* RbAuC2N2 in R-3: SevenNet-0 (machine-learned potential) elastic constant C44 2.66 GPa, Poisson's ratio (Hill average) 0.339, longitudinal speed of sound in a polycrystal 1.911 km/s, transverse speed of sound in a polycrystal 0.943 km/s, elastic Debye temperature 104.3 K
* ordered Hf0.6Zr0.4N in R-3m: PET-MAD-S 1.6 (machine-learned potential) shear modulus (Hill average) 130.7 GPa, Young's modulus (Hill average) 327.0 GPa, elastic constant C11 383.3 GPa, elastic constant C12 117.0 GPa, elastic constant C13 157.0 GPa, elastic constant C33 342.8 GPa
* BaSnZr2O6 in Pmm2, +1% biaxial strain in the (001) plane: r2SCAN meta-GGA longest distance from O to its first shell of neighbours 2.385 Å
* Sc2GaAlO6 in R3: rSCAN (remark: doubtful: it includes the strain energy of another functional's geometry) formation energy -3.24 eV per atom